DFT results

GGA-PBEsol run on TiTaO4 (P21/c) finished: magnetic moment = 0.16 μ_B/atom